{"compound": "monoclinic ZrO2", "space_group": "P21/c", "system": "F on O's site next to Ge on Zr's site, charge 0, spin 1/2, on the O site with 3 Zr at a mean 2.09 Å, about C1 symmetry, nucleus: Zr with 7 O at 2.06 to 2.28 Å, 3.74 Å from the atom with the most spin", "method": "r2SCAN on HSE06 geometries", "remark": "this charge is never the stable one; the isotropic part is numerically unsure by about 3 MHz; the isotropic part lacks core polarization; in a test radical the isotropic part was over 25% off the all-electron value", "a_iso(⁹¹Zr) [MHz]": -3.40}
{"compound": "zinc-blende ZnS", "space_group": "F-43m, cubic", "system": "Ag at the Zn position adjacent to a H interstitial defect, charge 0, atom: Ag with 1 H at 2.01 Å and 3 S at 2.42 Å, part of the defect", "method": "HSE06 ΔSCF on r2SCAN geometries", "remark": "such values missed their lab check, which had only other elements", "Ag 3d binding energy minus that of silver substituting for zinc in charge state -1 [eV]": 1.28}
{"compound": "the aqueous cleavage of the Si-O bond of SiF3-OSiH3 (a cluster model of SiO2) by acetic acid", "system": "3 further explicit waters, etchant at 1 mol/L, associative path", "method": "ωB97M-V/SMD//B3LYP-D4", "remark": "this method missed its lab check; the change with temperature is unreliable", "Gibbs free energy barrier at 80 °C (largest rise from the reactants or any preceding minimum) [kJ/mol]": 60.8, "log₁₀(k_TST/s⁻¹) per bond (80 °C, [etchant] = 1 M)": 3.9}
{"compound": "MgO (magnesium oxide)", "system": "Li at the Mg position adjacent to Na at the Mg position, in its lowest form at each charge", "method": "DD-r2SCAN", "remark": "not checked against measurements", "relaxation volume (charge state -1, electron reservoir at the VBM) [Å^3]": 6.2, "Ω_rel for q = -1 with E_F at the conduction-band minimum [Å^3]": -4.2}